amorphous In-Ga-Zn-O (In:Ga:Zn = 1:1:4), O atom (neighbours Zn at 1.92 Å (which has 4 O), Zn at 1.95 Å (4 O), In at 2.15 Å (6 O); 2.3 Å from the defect) at an O vacancy (charge +2; the missing O was bonded to 2 In, 1 Ga and 1 Zn; nearest metals In at 1.9 Å, Zn at 2.0 Å, Ga at 2.4 Å, In at 2.6 Å and Zn at 3.2 Å) by DFT (r2SCAN) (remark: such values missed their lab check; a learned potential made the glass) → ¹⁷O quadrupole coupling C_Q (eQV_zz/h) 5.22 MHz, EFG asymmetry parameter η 0.79
a-In-Ga-O (cation ratio In:Ga = 3:1), O atom (bonded to 4 In; 3.34 Å from the defect) at an O vacancy (charge +2; the missing O was bonded to 2 In and 1 Ga; nearest metals In at 2.5 Å, In at 2.6 Å, Ga at 2.9 Å, Ga at 3.1 Å and In at 3.5 Å) by LAK on r²SCAN geometries (remark: such values missed their lab check; a learned potential made the glass) → ¹⁷O quadrupole coupling C_Q (eQV_zz/h) -1.86 MHz
amorphous InGaZnO₄ quenched at 3 K/ps, O atom (bonded to 1 Ga and 3 Zn at 1.81 to 2.09 Å), quenched structure 2, no defects by LAK on r²SCAN geometries (remark: such values missed their lab check; a learned potential made the glass; the sign means little, as η is near 1) → ¹⁷O quadrupole coupling C_Q (eQV_zz/h) 3.00 MHz
amorphous In-Ga-Zn-O (In:Ga:Zn = 4:2:3), O atom (bonded to 2 In and 2 Zn; 3.03 Å from the defect) at an O vacancy holding one H (charge +1; as H on metal; the missing O was bonded to 1 In, 1 Ga and 2 Zn; nearest metals Zn at 1.9 Å, Zn at 2.0 Å, Ga at 2.9 Å, Ga at 3.0 Å and In at 3.7 Å) by DFT (r2SCAN) (remark: such values missed their lab check; a learned potential made the glass; includes a lasting rearrangement of the glass) → ¹⁷O quadrupole coupling C_Q (eQV_zz/h) 2.71 MHz, EFG asymmetry parameter η 0.56